tetragonal Al2GaP2As (space group I4mm, No. 107) by MACE-MPA-0 (machine-learned potential) => bulk modulus 95 GPa
rhombohedral WPb3S4Se4 (space group R3m, No. 160), same cell size and shape as WSn3S4Se4 by r2SCAN => reflectance at 589 nm 43.71 %, refractive index at 589 nm 2.364, extinction coefficient at 589 nm 2.341, refractive index at 193 nm 1.743, extinction coefficient at 193 nm 2.462